Q: What does r2SCANh give for tetragonal Zn₃Si₂P₆H₄ (space group #122)?
A: The formation energy is -0.27 eV per atom.